We ran r2SCAN+rVV10 on the reaction HfCl4 → HfCl3* + Cl* at a full inhibitor layer of 1,2-ethanedithiol (bound by ethanedithiol → C2H5S2* + ½ H2; 3.4 per nm²), less one molecule per cell, on bare W(110) (1.48 nm² cell) (remark: not checked against measurements; an unconfirmed saddle) and found that its transition-state level, with the zero of energy at the separated reactants is -2.27 eV, its activation barrier from the adsorbed state is 0.37 eV and its shift of the transition-state energy by the inhibitor, inhibited less uninhibited surface, each at its best site is 0.75 eV.